Simulation summary

Task: estimate the HSE06 result for the LiO (001) surface (Pnma) (12.3 Å film).
Answer: electron affinity 0.99 eV

Q: What does LDA give for As3B5Sb2 (C2) (remark: doubtful: it includes the strain energy of another functional's geometry)?
A: The E_form is 0.16 eV/atom.

Task: estimate the r2SCAN result for CoFeIn2Ti4 (P-1).
Answer: theoretical density 6.687 g/cm³, ⟨d_NN⟩ 2.443 Å, lattice parameter a 6.179 Å, b-axis lattice constant 6.412 Å, cell length c 7.612 Å and average nearest-neighbor distance around Co (CN = 9) 2.544 Å

Q: What does HSE03 give for the Hf3In2PdPt2Zn (010) surface (Amm2) (19.3 Å film)?
A: The DOS within ~0.2 eV of E_F is 0.424 states/eV per atom.

Task: estimate the PBEsol+DMFT result for a neutral P vacancy in HfNi4P2 (P42/mnm) (28-atom cell).
Answer: max. long-lived d moment (PM state) 0.094 μ_B and max. d-shell μ_inst 1.020 μ_B

Q: What does MACE-MPA-0 (machine-learned potential) give for the CoGeZr (001) surface (P4/nmm) (12.8 Å film)?
A: The E_surf is 1.50 J/m^2.

Task: estimate the r2SCAN result for a neutral N vacancy in Ta2WN3 (P3) (36-atom cell).
Answer: mean outward displacement of first-shell atoms from the defect site -0.082 Å and maximum atomic displacement in the host lattice 0.202 Å

Task: estimate the LAK result for ordered InTe0.5Se0.5 (R-3m) (remark: doubtful: it includes the strain energy of another functional's geometry).
Answer: E_form -0.40 eV/atom

Task: estimate the vdW-DF2 result for the Al2GaO6Sc (10-10) surface (P-3m1) (8.2 Å film).
Answer: calculated band gap 2.40 eV

Q: What does HISS give for the Zn_{Ge} defect (site 1 of 2) in Ge3N4 (P31c) (1 in 12) (remark: doubtful)?
A: The calculated widest band gap in the vicinity of the Fermi level is 2.209 eV.

Task: estimate the AM05 result for Cu3NiSeTe3 (R3m).
Answer: cell volume per atom 21.8 Å³ per atom

Task: estimate the HSE03 result for the neutral V_{Nb} defect (site 2 of 2) in Nb2Se2Te4W (P3m1) (36-atom cell).
Answer: DOS within ~0.4 eV of E_F 0.381 states/eV per atom

Task: estimate the PBEsol result for BrCl2F4IK4 (Amm2).
Answer: cell volume per atom 23.6 Å³ per atom

Task: estimate the r2SCAN result for the neutral V_{Te} defect in Cd2MgS2Te (P3m1) (24-atom cell, from the pure elements).
Answer: formation energy 2.04 eV

Q: What does HSE06 give for SrTe3 (P-421m)?
A: The lattice parameter a is 7.874 Å, the cell length c is 4.279 Å, the theoretical density is 5.890 g/cm³, the ⟨d_NN⟩ is 2.970 Å and the mean shortest distance from Te to any other atom is 2.784 Å.

Q: What does TM give for the GePt2Si2 (010) surface (P2_1/m) (5.4 Å film)?
A: The work function φ is 4.63 eV.

Task: estimate the GAM result for BeCu3S4 (P-43m).
Answer: calculated band gap 0.00 eV

Task: estimate the PBEsol result for the (110) surface of Ba2YOsO6 (Fm-3m) (5.9 Å film) (remark: not the ground state).
Answer: DOS within ~0.2 eV of E_F 0.441 states/eV per atom, spin polarization P close to the Fermi level 19.41 % and maximum site-projected spin moment 1.045 μ_B

Task: estimate the OFR2 result for the neutral Mg_{Rh} defect (next to 2 In and 6 Mg) in InMg2Rh3 (Cmmm) (54-atom cell).
Answer: DOS within ~0.4 eV of E_F 0.421 states/eV per atom

Q: What does r2SCAN+rVV10 give for As2Ca6Ni (P-62m)?
A: The DOS within ~0.4 eV of E_F is 0.494 states/eV per atom.

Task: estimate the SOGGA result for a 2D sheet of PtS6SnTa (Cm) (1 layer) (remark: doubtful).
Answer: work function φ 5.20 eV

Q: What does r2SCAN+SOC give for the neutral V_{Au} defect (next to 1 Au, 1 Cu and 6 Sn) in Au2CoCuSn4 (P3m1) (32-atom cell, from the pure elements) (remark: doubtful: it includes the strain energy of another functional's geometry)?
A: The formation energy is 0.85 eV.

Task: estimate the PET-OMAD-S (machine-learned potential) result for Pt3RhRu4 (P4mm).
Answer: arithmetic mean of the Voigt and Reuss shear moduli 150.9 GPa, VRH-averaged elastic modulus E 386.3 GPa, elastic tensor component C11 539.6 GPa, elastic tensor component C12 145.1 GPa, elastic tensor component C13 204.1 GPa and elastic tensor component C33 448.6 GPa

Q: What does LDA give for a sheet of In6TeS3Se2 (Cm) (1 layer) (remark: doubtful)?
A: The electron affinity is 4.67 eV.